Simulation summary

Task: estimate the rSCAN result for Ni3Mo2Al (P4/mmm) (remark: doubtful: it includes the strain energy of another functional's geometry).
Answer: formation energy -0.19 eV per atom

Task: estimate the PET-OMat-S (machine-learned potential) result for BaMg2Au3 (P4/mmm).
Answer: formation energy -0.56 eV per atom

Q: What does MACE-MPA-0 (machine-learned potential) give for NbV5 (P-3m1)?
A: The formation energy is 0.03 eV per atom.

Task: estimate the GGA-PBEsol result for Ti3Ga (I4/mmm).
Answer: formation energy -0.34 eV per atom

Task: estimate the MACE-MPA-0 (machine-learned potential) result for Bi1 Ir1 O6 Pb2 (R-3).
Answer: formation energy -1.13 eV per atom

Q: What does PET-MAD-S 1.6 (machine-learned potential) give for As1 In4 N1 P2 (P3m1)?
A: The formation energy is -0.16 eV per atom.

Q: What does MACE-MPA-0 (machine-learned potential) give for Rb2MnBr4 (I4/mmm) (remark: not the ground state)?
A: The formation energy is -1.51 eV per atom.

Task: estimate the rSCAN result for AlNiO3 (R3c) (remark: doubtful: it includes the strain energy of another functional's geometry).
Answer: formation energy -2.22 eV per atom

Task: estimate the PET-MAD-S 1.6 (machine-learned potential) result for NbW2Mo4 (C2/m).
Answer: formation energy -0.03 eV per atom

Task: estimate the GGA-PBEsol result for C5 Si2 Ta2 W1 (R3m).
Answer: formation energy 0.17 eV per atom

Q: What does optPBE-vdW give for MnCoC2 (Pm)?
A: The formation energy is 0.45 eV per atom.

Q: What does r²SCAN+rVV10 give for Cr1 F6 Ni1 (R-3)?
A: The formation energy is -2.61 eV per atom.

Task: estimate the LAK result for Cr5 Cu1 Se8 (F-43m) (remark: doubtful: it includes the strain energy of another functional's geometry).
Answer: formation energy -0.70 eV per atom

Task: estimate the AM05 result for Br6 Ca1 Rb1 Sb1 (P-31m).
Answer: formation energy -1.50 eV per atom

Task: estimate the rSCAN result for Bi2 Mg1 Si1 (P4/mmm) (remark: doubtful: it includes the strain energy of another functional's geometry).
Answer: formation energy 0.36 eV per atom

Q: What does rSCAN give for cadmium aluminate (P-42m)?
A: The formation energy is -2.64 eV per atom.
In the lab, CdAl2O4 (phase not stated) shows a formation enthalpy of -458.8 kcal/mol (298 K).